Computed values

[r2SCAN with half a core hole] InGaZnO4 (amorphous, low density, 5.53 g/cm³), O atom (of those within 4 Å) whose 1s level changes most at an O vacancy (charge +2) (remark: such values missed their lab check; a learned potential made the glass; some sites include a lasting rearrangement of the glass): shift of the onset of the O K-edge absorption (relative to the same atom without the defect, mean over 33 sites) = -0.23 eV, shift of the onset of the O K-edge absorption (relative to the same atom without the defect, lowest of 33 sites) = -1.17 eV, shift of the onset of the O K-edge absorption (relative to the same atom without the defect, highest of 33 sites) = 0.80 eV, scatter (1σ) of the shift of the onset of the O K-edge absorption (over 33 sites) = 0.50 eV, shift of the onset of the O K-edge absorption (relative to the same atom without the defect, mean over the 3 sites where it's bonded to 1 Ga and 3 Zn) = -0.02 eV, shift of the onset of the O K-edge absorption (relative to the same atom without the defect, mean over the 5 sites where it's bonded to 2 In and 1 Ga) = -0.36 eV